First-principles data

formula, symmetry, system, method, remark, result
rhombohedral Ru5Ni2(11-20), R-3m, film thickness 5.3 Å, r²SCAN, -, average DOS within approximately ±0.2 eV of the Fermi level 1.337 states/eV per atom
monoclinic Sn3Ge4(100), C2/m, 14.1-Å-thick slab passivated with hydrogen, DFT-LDA, -, E_vac − E_F 4.1 eV
orthorhombic Hf3Zr3Co4Si6, Amm2, "Fe-on-Co substitution (site 2 of 2), on 1 of 12 sublattice sites", SevenNet-0 (machine-learned potential), -, energy of substitution 0.2 eV
Au2SnS2Te, Cmc21, -, PET-OMAD-S+D3(BJ) (machine-learned potential), doubtful: it relaxed to a cell whose proportions differ from the given one's by over 8%, formation energy -0.1 eV/atom